DFT results

| crystal | space group | theory | computed band gap [eV] |
|---|---|---|---|
| Y2Pt4AlSn3 | P-4m2 | r²SCAN | 0.00 |
| PaBr3 (protactinium bromide) | P-1, no. 2 | HSE06 | 0.99 |